Simulation summary

With r²SCAN + SOC, we obtain for monoclinic KTlMgBr<sub>4</sub> (P2<sub>1</sub>/m, monoclinic) a VB spin splitting of 0.00 meV, a linear spin-splitting coefficient for holes of 0.00 eV Å, a spin-orbit-induced spin splitting in the conduction band of 0.00 meV and a CB spin-splitting coefficient α of 0.00 eV Å.
With r²SCAN + SOC, we obtain for C24H26N4S2 (P-1) a VB spin splitting of 0.00 meV, a linear spin-splitting coefficient for holes of 0.00 eV Å, a spin-orbit-induced spin splitting in the conduction band of 0.00 meV and a CB spin-splitting coefficient α of 0.00 eV Å.
Calculations on Mg2Si2AsP3 (C2) with r²SCAN + SOC yield a VB spin splitting of 1 meV, a linear spin-splitting coefficient for holes of 0.11 eV Å and a spin-orbit-induced spin splitting in the conduction band of 0.00 meV.
With r²SCAN + SOC, we obtain for Ag3PoF7 (Cm) a VB spin splitting of 53 meV, a spin-orbit-induced spin splitting in the conduction band of 40 meV and a CB spin-splitting coefficient α of 0.32 eV Å.
With r²SCAN + SOC, we obtain for orthorhombic CsMgInF<sub>6</sub> (Imma, orthorhombic) a VB spin splitting of 0.00 meV, a linear spin-splitting coefficient for holes of 0.00 eV Å, a spin-orbit-induced spin splitting in the conduction band of 0.00 meV and a CB spin-splitting coefficient α of 0.00 eV Å.
Calculations on monoclinic La<sub>2</sub>S<sub>3</sub> (C2/m, monoclinic) with r²SCAN + SOC yield a VB spin splitting of 0.00 meV, a linear spin-splitting coefficient for holes of 0.00 eV Å, a spin-orbit-induced spin splitting in the conduction band of 0.00 meV and a CB spin-splitting coefficient α of 0.00 eV Å.
Calculations on Cs2CeSnSe4 (P2/m) with r²SCAN + SOC yield a VB spin splitting of 0.00 meV, a linear spin-splitting coefficient for holes of 0.00 eV Å, a spin-orbit-induced spin splitting in the conduction band of 0.00 meV and a CB spin-splitting coefficient α of 0.00 eV Å.
With r²SCAN + SOC, we obtain for monoclinic Rb<sub>3</sub>K<sub>2</sub>NaBr<sub>6</sub> (C2/m, monoclinic) a VB spin splitting of 0.00 meV, a linear spin-splitting coefficient for holes of 0.00 eV Å, a spin-orbit-induced spin splitting in the conduction band of 0.00 meV and a CB spin-splitting coefficient α of 0.00 eV Å.
With r²SCAN + SOC, we obtain for monoclinic CsScV<sub>2</sub>S<sub>7</sub> (C2, monoclinic) a VB spin splitting of 0.00 meV, a spin-orbit-induced spin splitting in the conduction band of 0.00 meV and a CB spin-splitting coefficient α of 0.06 eV Å.
Calculations on wolframite-type ScTaO4 (P2/c) with r²SCAN + SOC yield a VB spin splitting of 0.00 meV, a linear spin-splitting coefficient for holes of 0.00 eV Å, a spin-orbit-induced spin splitting in the conduction band of 0.00 meV and a CB spin-splitting coefficient α of 0.00 eV Å.
Calculations on triclinic TlHg<sub>2</sub>AlBr<sub>4</sub> (P1, triclinic) with r²SCAN + SOC yield a VB spin splitting of 7 meV, a linear spin-splitting coefficient for holes of 0.11 eV Å and a spin-orbit-induced spin splitting in the conduction band of 110 meV.
Calculations on tetragonal SrCdF<sub>4</sub> (I4<sub>1</sub>/a, tetragonal) with r²SCAN + SOC yield a VB spin splitting of 0.00 meV, a linear spin-splitting coefficient for holes of 0.00 eV Å, a spin-orbit-induced spin splitting in the conduction band of 0.00 meV and a CB spin-splitting coefficient α of 0.00 eV Å.
With r²SCAN + SOC, we obtain for AgPS2 (C2/c) a VB spin splitting of 0.00 meV, a linear spin-splitting coefficient for holes of 0.00 eV Å, a spin-orbit-induced spin splitting in the conduction band of 0.00 meV and a CB spin-splitting coefficient α of 0.00 eV Å.
With r²SCAN + SOC, we obtain for monoclinic C<sub>6</sub>H<sub>8</sub>CuIN<sub>2</sub> (P2<sub>1</sub>/c, monoclinic) a VB spin splitting of 0.00 meV, a linear spin-splitting coefficient for holes of 0.00 eV Å, a spin-orbit-induced spin splitting in the conduction band of 0.00 meV and a CB spin-splitting coefficient α of 0.00 eV Å.
Calculations on Sn2GeI6 (P-31m) with r²SCAN + SOC yield a VB spin splitting of 0.00 meV, a linear spin-splitting coefficient for holes of 0.00 eV Å, a spin-orbit-induced spin splitting in the conduction band of 0.00 meV and a CB spin-splitting coefficient α of 0.00 eV Å.
Calculations on rhombohedral GaNbF<sub>6</sub> (R-3, rhombohedral) with r²SCAN + SOC yield a VB spin splitting of 0.00 meV, a linear spin-splitting coefficient for holes of 0.00 eV Å, a spin-orbit-induced spin splitting in the conduction band of 0.00 meV and a CB spin-splitting coefficient α of 0.00 eV Å.
Calculations on RbMgBr3 (P63/mmc) with r²SCAN + SOC yield a VB spin splitting of 0.00 meV, a linear spin-splitting coefficient for holes of 0.00 eV Å, a spin-orbit-induced spin splitting in the conduction band of 0.00 meV and a CB spin-splitting coefficient α of 0.00 eV Å.
With r²SCAN + SOC, we obtain for orthorhombic BaCuO<sub>2</sub>Br (Cmcm, orthorhombic) a VB spin splitting of 0.00 meV, a linear spin-splitting coefficient for holes of 0.00 eV Å, a spin-orbit-induced spin splitting in the conduction band of 0.00 meV and a CB spin-splitting coefficient α of 0.00 eV Å.
With r²SCAN + SOC, we obtain for monoclinic NaAuCl<sub>6</sub> (C2/m, monoclinic) a VB spin splitting of 0.00 meV, a linear spin-splitting coefficient for holes of 0.00 eV Å, a spin-orbit-induced spin splitting in the conduction band of 0.00 meV and a CB spin-splitting coefficient α of 0.00 eV Å.
Calculations on monoclinic Ti<sub>3</sub>O<sub>3</sub>N<sub>2</sub> (Cm, monoclinic) with r²SCAN + SOC yield a VB spin splitting of 0.00 meV and a spin-orbit-induced spin splitting in the conduction band of 1 meV.
With r²SCAN + SOC, we obtain for monoclinic C<sub>5</sub>H<sub>5</sub>N<sub>3</sub>O<sub>4</sub> (P2<sub>1</sub>/c, monoclinic) a VB spin splitting of 0.00 meV, a linear spin-splitting coefficient for holes of 0.00 eV Å, a spin-orbit-induced spin splitting in the conduction band of 0.00 meV and a CB spin-splitting coefficient α of 0.00 eV Å.
With r²SCAN + SOC, we obtain for monoclinic LiTl<sub>2</sub>PaTe<sub>4</sub> (P2/m, monoclinic) a VB spin splitting of 0.00 meV, a linear spin-splitting coefficient for holes of 0.00 eV Å, a spin-orbit-induced spin splitting in the conduction band of 0.00 meV and a CB spin-splitting coefficient α of 0.00 eV Å.
Calculations on Sn2(SO4)3 (P-1) with r²SCAN + SOC yield a VB spin splitting of 0.00 meV, a linear spin-splitting coefficient for holes of 0.00 eV Å, a spin-orbit-induced spin splitting in the conduction band of 0.00 meV and a CB spin-splitting coefficient α of 0.00 eV Å.
With r²SCAN + SOC, we obtain for Cs2Na2P2S6 (C2/m) a VB spin splitting of 0.00 meV, a linear spin-splitting coefficient for holes of 0.00 eV Å, a spin-orbit-induced spin splitting in the conduction band of 0.00 meV and a CB spin-splitting coefficient α of 0.00 eV Å.
With r²SCAN + SOC, we obtain for monoclinic C<sub>5</sub>NCl<sub>5</sub> (Pc, monoclinic) a VB spin splitting of 0.00 meV and a spin-orbit-induced spin splitting in the conduction band of 0.00 meV.
Calculations on orthorhombic GeSe with r²SCAN + SOC yield a VB spin splitting of 0.00 meV, a linear spin-splitting coefficient for holes of 0.00 eV Å, a spin-orbit-induced spin splitting in the conduction band of 0.00 meV and a CB spin-splitting coefficient α of 0.00 eV Å.
With r²SCAN + SOC, we obtain for orthorhombic YBO<sub>3</sub> (Pnma, orthorhombic) a VB spin splitting of 0.00 meV, a linear spin-splitting coefficient for holes of 0.00 eV Å, a spin-orbit-induced spin splitting in the conduction band of 0.00 meV and a CB spin-splitting coefficient α of 0.00 eV Å.
With r²SCAN + SOC, we obtain for orthorhombic BiO(IO<sub>3</sub>) (Pca2<sub>1</sub>, orthorhombic) a VB spin splitting of 17 meV, a spin-orbit-induced spin splitting in the conduction band of 44 meV and a CB spin-splitting coefficient α of 0.31 eV Å.
With r²SCAN + SOC, we obtain for BaBi2B4O10 (P21/c) a VB spin splitting of 0.00 meV, a linear spin-splitting coefficient for holes of 0.00 eV Å, a spin-orbit-induced spin splitting in the conduction band of 0.00 meV and a CB spin-splitting coefficient α of 0.00 eV Å.
Calculations on monoclinic Sr<sub>3</sub>As<sub>14</sub> (P2<sub>1</sub>/c, monoclinic) with r²SCAN + SOC yield a VB spin splitting of 0.00 meV, a linear spin-splitting coefficient for holes of 0.00 eV Å, a spin-orbit-induced spin splitting in the conduction band of 0.00 meV and a CB spin-splitting coefficient α of 0.00 eV Å.
Calculations on LaCuSnSe3 (P21/m) with r²SCAN + SOC yield a VB spin splitting of 0.00 meV, a linear spin-splitting coefficient for holes of 0.00 eV Å, a spin-orbit-induced spin splitting in the conduction band of 0.00 meV and a CB spin-splitting coefficient α of 0.00 eV Å.
With r²SCAN + SOC, we obtain for triclinic C<sub>15</sub>H<sub>11</sub>NOS<sub>2</sub> (P-1, triclinic) a VB spin splitting of 0.00 meV, a linear spin-splitting coefficient for holes of 0.00 eV Å, a spin-orbit-induced spin splitting in the conduction band of 0.00 meV and a CB spin-splitting coefficient α of 0.00 eV Å.